Calculated properties

At the PET-OMAD-S (machine-learned potential) level, W4Mo3 (space group C2/m) shows a shear modulus (Hill average) of 107.9 GPa, a Young's modulus (Hill average) of 286.9 GPa, a Poisson's ratio (Hill average) of 0.330, a longitudinal speed of sound in a polycrystal of 5.216 km/s, a transverse speed of sound in a polycrystal of 2.629 km/s and an elastic Debye temperature of 351.6 K. According to MACE-MPA-0 (machine-learned potential), Ir4Pt5 (space group I4/mmm) has a shear modulus (Hill average) of 104.3 GPa, a Young's modulus (Hill average) of 280.4 GPa, an elastic constant C11 of 432.2 GPa, an elastic constant C12 of 211.7 GPa, an elastic constant C13 of 243.0 GPa and an elastic constant C33 of 431.0 GPa. At the DFT-PBEsol level, AlGa2In3As6 (space group C2) shows a shear modulus (Hill average) of 32.58 GPa, a Young's modulus (Hill average) of 83.18 GPa, a Poisson's ratio (Hill average) of 0.276 and a Vickers hardness (empirical estimate) of 4.920 GPa. According to PET-OMat-S (machine-learned potential), Ni6PdPt2 (space group P4_2/mnm) has a shear modulus (Hill average) of 80.30 GPa, a Young's modulus (Hill average) of 213.0 GPa, an elastic constant C11 of 332.9 GPa, an elastic constant C12 of 108.1 GPa, an elastic constant C13 of 168.7 GPa and an elastic constant C33 of 280.8 GPa. At the MACE-MPA-0 (machine-learned potential) level, CoPtNi3 (space group I4mm) shows a shear modulus (Hill average) of 93.75 GPa, a Young's modulus (Hill average) of 245.6 GPa, an elastic constant C11 of 369.7 GPa, an elastic constant C12 of 109.1 GPa, an elastic constant C13 of 174.1 GPa and an elastic constant C33 of 282.8 GPa. At the MACE-MPA-0 (machine-learned potential) level, Ga9CdZn2La3 (space group F222) shows a shear modulus (Hill average) of 34.99 GPa, a Young's modulus (Hill average) of 89.33 GPa, a highest zone-centre vibration of the computed cell of 232.8 cm⁻¹, an energy of mixing from LaZnGa3 and LaCdGa3 in the I-4m2 structure of 0.870 meV/atom, a Poisson's ratio (Hill average) of 0.276 and a longitudinal speed of sound in a polycrystal of 4.061 km/s. According to DFT-PBEsol, SnSi7C8 (space group Pmm2) has a shear modulus (Hill average) of 165.1 GPa, a Young's modulus (Hill average) of 391.7 GPa, a Poisson's ratio (Hill average) of 0.186 and a Vickers hardness (empirical estimate) of 24.93 GPa. At the PET-OMat-S+D3(BJ) (machine-learned potential) level, Al2Ga5In3As2Sb8 (space group Pm) shows a shear modulus (Hill average) of 24.23 GPa, a Young's modulus (Hill average) of 62.40 GPa, a highest zone-centre vibration of the computed cell of 353.4 cm⁻¹, an energy of mixing from In4AlAsSb4 and Ga4AlAsSb4 in the R3m structure of 19.19 meV/atom, a Poisson's ratio (Hill average) of 0.288 and a Vickers hardness (empirical estimate) of 3.658 GPa.